Calculated properties

According to DFT-PBEsol, wurtzite ZnO (P63mc) has a nearest-neighbor O–Zn distance (4 Zn atoms) of 1.97 Å and a spring constant along the O–Zn axis for each of the 4 nearest Zn atoms of 5.6 eV/Å².
According to DFT-r2SCAN, ZnInGaO₄ (R3m, No. 160) (ordered model, (1 Zn + 3 In)-coordinated O site) has a d(O–Zn) to the closest Zn atom of 1.97 Å, a k_stretch(O–Zn) for the nearest Zn of 5.5 eV/Å², a nearest-neighbor O–In distance (3 In atoms) of 2.19 Å and a spring constant along the O–In axis for each of the 3 nearest In atoms of 4.4 eV/Å².